Simulation summary

trigonal Sr$_3$ScTi$_2$O$_9$ (P-3m1, No. 164), V$_\text{Sr}$ (q = 0) center (site 2 of 2), supercell of 30 atoms
functional: HSE06
density of states within about 0.4 eV of the Fermi level: 0.420 states/eV per atom

trigonal CaLa$_2$Te$_3$ (P-3m1, No. 164), La$_\text{i}$ (q = 0) center, supercell of 24 atoms
functional: v2-sregTM
density of states within about 0.4 eV of the Fermi level: 0.582 states/eV per atom

tetragonal SrNbIr (P4/nmm, No. 129), Zr$_\text{Nb}$ center, site fraction 1/8
functional: HSE06
density of states within about 0.4 eV of the Fermi level: 0.629 states/eV per atom

tetragonal Ti$_2$V$_2$GeSi (P4mm, No. 99), v$_\text{Ti}$ (q = 0) center (next to 1 Ge and 4 Si), supercell of 24 atoms
functional: LDA
density of states within about 0.4 eV of the Fermi level: 0.752 states/eV per atom

La2Pt3As (Fmmm), Zn substituting for As, 1 in 6
functional: r2SCAN+D3(BJ)-ATM
density of states within about 0.4 eV of the Fermi level: 0.476 states/eV per atom

monoclinic Ag$_5$Al$_7$ (P2/m, No. 10), Ag$_\text{Al}$ (q = 0) center (next to 2 Ag and 10 Al), supercell of 24 atoms
functional: r2SCAN-L
density of states within about 0.4 eV of the Fermi level: 0.331 states/eV per atom

L12 Ni$_3$Fe (Pm-3m, No. 221), Hf$_\text{Fe}$ center, site fraction 1/8
functional: r2SCAN
density of states within about 0.4 eV of the Fermi level: 0.573 states/eV per atom
spin polarisation near the Fermi level: -54.52 %
net spin moment of the cell: 37.79 μB
largest spin moment on one atom: 3.297 μB

tetragonal CaZn$_2$Al$_2$ (I4/mmm, No. 139)
functional: SG4
density of states within about 0.4 eV of the Fermi level: 0.339 states/eV per atom

rhombohedral Ba$_2$Ta$_{15}$O$_{32}$ (R-3, No. 148)
functional: HSEsol
density of states within about 0.4 eV of the Fermi level: 0.123 states/eV per atom

tetragonal Ta$_2$CrB$_2$ (P4/mbm, No. 127), Ga$_\text{B}$ center, site fraction 1/12
functional: optB88-vdW
density of states within about 0.4 eV of the Fermi level: 0.307 states/eV per atom

tetragonal TaWGeSi$_3$ (P4mm, No. 99)
functional: HSEsol+SOC
density of states within about 0.4 eV of the Fermi level: 0.190 states/eV per atom

Au3Cu (Pm-3m), Ga substituting for Cu, 12.5% Ga
functional: r2SCAN+SOC
density of states within about 0.4 eV of the Fermi level: 0.301 states/eV per atom